DFT results

Within HSE06, CoSn [#194] (remark: doubtful: it includes the strain energy of another functional's geometry) is found to have a formation enthalpy of 0.32 eV atom⁻¹. Measurements on CoSn (P6/mmm) find a formation enthalpy of -30.1 kJ/mol, or -0.156 eV/atom (298 K).